Simulation summary

r²SCAN+rVV10 gives a cluster of 2 niobium atoms on a silanized, (101)-oriented α-cristobalite SiO₂ substrate with 2.4 trimethylsilyloxy and 2.4 OH groups per square nanometre (most stable three-dimensional or standing geometry) (remark: may include a change of the surface itself; an atom lies within the surface) a smallest Nb-Nb separation within the cluster of 2.09 Å, a distance to the nearest surface O atom of 2.42 Å, a Bader net charge on the supported cluster (positive = electron-deficient) of 0.34 e, a net Hirshfeld spin moment of the cluster of 0.1 μ_B and an E_adh (vs. isolated cluster at its as-adsorbed geometry, positive if bound) of 1.15 eV.